* LaMg3Bi3 (R-3, #148), Bi self-interstitial (Bi_i): r²SCAN+rVV10 with HSE06 band edges (remark: further charges may be stable) number of singly occupied orbitals in the +3 charge state 0.00, number of singly occupied orbitals in the +2 charge state 1, number of singly occupied orbitals in the -1 charge state 0.00, number of singly occupied orbitals in the -2 charge state 1
* Cu2InAlS4 (I-4), In vacancy: r²SCAN with HSE06 band edges (remark: further charges may be stable) number of singly occupied orbitals in the -1 charge state 2, number of singly occupied orbitals in the -2 charge state 1, number of singly occupied orbitals in the -3 charge state 0.00
* ZnPtF6 (R-3, #148), substitutional O on the F site (O_F): r²SCAN with HSE06 band edges number of singly occupied orbitals in the +1 charge state 2, number of singly occupied orbitals in the 0 charge state 1, number of singly occupied orbitals in the -1 charge state 0.00
* Sr4AlNbO8 (P21/c), Al vacancy: r²SCAN with HSE06 band edges (remark: further charges may be stable) number of singly occupied orbitals in the +1 charge state 0.00, number of singly occupied orbitals in the 0 charge state 1, number of singly occupied orbitals in the -1 charge state 0.00, number of singly occupied orbitals in the -3 charge state 0.00
* CaAl4S7 (Pmn21), Mg on Al's site, site 4b at 0.25 0.84 0.73: r²SCAN with HSE06 band edges number of singly occupied orbitals in the +1 charge state 0.00, number of singly occupied orbitals in the 0 charge state 1, number of singly occupied orbitals in the -1 charge state 0.00
* AuAsO4 (C2/c, #15), substitutional W on the As site (W_As): r²SCAN with HSE06 band edges number of singly occupied orbitals in the +1 charge state 0.00, number of singly occupied orbitals in the 0 charge state 1, number of singly occupied orbitals in the -1 charge state 0.00
* CsErZnSe3 (Cmcm), Zn vacancy: r²SCAN+rVV10 with HSE06 band edges number of singly occupied orbitals in the +2 charge state 0.00, number of singly occupied orbitals in the 0 charge state 0.00, number of singly occupied orbitals in the -1 charge state 1, number of singly occupied orbitals in the -2 charge state 0.00
* rhombohedral SbI3 (R-3), Se on I's site: r²SCAN+rVV10 with HSE06 band edges (remark: further charges may be stable) number of singly occupied orbitals in the +2 charge state 1, number of singly occupied orbitals in the -1 charge state 0.00